DFT results

non-crystalline In–Ga–Zn oxide with [In]:[Ga]:[Zn] = 3:1:1, In atom (bonded to 6 O at 2.08 to 2.31 Å), defect-free, quenched sample 8 by r²SCAN with semicore states (remark: such values missed their lab check, which had only other elements; a learned potential made the glass) => ¹¹⁵In quadrupolar coupling constant C_Q -205 MHz
indium gallium oxide (amorphous, 2 In per 1 Ga), In atom (bonded to 5 O at 2.06 to 2.22 Å), defect-free, quenched sample 6 by r²SCAN with semicore states (remark: such values missed their lab check, which had only other elements; a learned potential made the glass; the sign means little, as η is near 1) => ¹¹⁵In quadrupolar coupling constant C_Q 201 MHz
indium zinc oxide (amorphous, 5 In per 1 Zn), In atom (bonded to 5 O; 3.41 Å from the defect) at an O vacancy (charge +2; the missing O was bonded to 3 In; nearest metals In at 2.2 Å, In at 2.4 Å, In at 2.7 Å, Zn at 2.9 Å and In at 3.4 Å) by DFT (r2SCAN) (remark: such values missed their lab check, which had only other elements; a learned potential made the glass) => ¹¹⁵In quadrupolar coupling constant C_Q 90 MHz, quadrupole asymmetry parameter η 0.71
non-crystalline In–Ga–Zn oxide with [In]:[Ga]:[Zn] = 2:1:3, In atom (bonded to 6 O; 3.34 Å from the defect) at an O vacancy holding two H (charge +2; as one H on metal and a hydroxyl; the missing O was bonded to 3 In and 1 Zn; nearest metals In at 2.1 Å, In at 2.1 Å, Zn at 2.5 Å, In at 2.6 Å and Zn at 3.2 Å) by LAK on r²SCAN geometries (remark: such values missed their lab check, which had only other elements; a learned potential made the glass) => ¹¹⁵In quadrupolar coupling constant C_Q -100 MHz
In2O3 (amorphous), In atom (bonded to 4 O at 1.99 to 2.18 Å), defect-free, quenched sample 5 by r²SCAN with semicore states (remark: such values missed their lab check, which had only other elements; a learned potential made the glass) => ¹¹⁵In quadrupolar coupling constant C_Q -288 MHz
non-crystalline In–Ga–Zn oxide with [In]:[Ga]:[Zn] = 3:2:1, In atom (bonded to 5 O; 3.50 Å from the defect) at an O vacancy (charge 0; the missing O was bonded to 3 In; nearest metals In at 1.9 Å, In at 1.9 Å, In at 2.5 Å, In at 3.0 Å and Ga at 3.4 Å) by DFT (r2SCAN) (remark: such values missed their lab check, which had only other elements; a learned potential made the glass) => ¹¹⁵In quadrupolar coupling constant C_Q 114 MHz, quadrupole asymmetry parameter η 0.84
indium gallium oxide (amorphous, 3 In per 1 Ga), In atom (bonded to 6 O; 2.80 Å from the defect) at interstitial H (charge +1; as a hydroxyl; nearest metals Ga at 2.4 Å, In at 2.6 Å, In at 2.7 Å, In at 2.8 Å and In at 3.1 Å) by HSE06 on r²SCAN geometries (remark: such values missed their lab check, which had only other elements; a learned potential made the glass) => ¹¹⁵In quadrupolar coupling constant C_Q -252 MHz
amorphous In-Ga-Zn oxide (In:Ga:Zn = 2:1:2), In atom (bonded to 5 O; 3.91 Å from the defect) at interstitial H (charge -1; as H on metal; nearest metals Zn at 1.7 Å, Zn at 1.7 Å, In at 3.2 Å, In at 3.2 Å and Zn at 3.5 Å) by LAK on r²SCAN geometries (remark: such values missed their lab check, which had only other elements; a learned potential made the glass; usually not the lowest form at this charge) => ¹¹⁵In quadrupolar coupling constant C_Q 108 MHz